We ran HSE06+D3(BJ) on NbMo3Se6Te2 (space group P3m1) and found that its density of states within about 0.4 eV of the Fermi level is 0.203 states/eV per atom. We ran PET-OMat-S (machine-learned potential) on SiGe (space group P-4m2) (+0.5% (100) biaxial strain) and found that its volume is 22.1 Å³ per atom. We ran SevenNet-0 (machine-learned potential) on CaMoF<sub>6</sub> (space group R-3m) and found that its lowest optical phonon at the zone centre (negative if imaginary) is -86.78 cm⁻¹. When Mn<sub>2</sub>SbBi (space group R-3m) is calculated with DFT (r2SCAN), the formation energy is -0.08 eV per atom.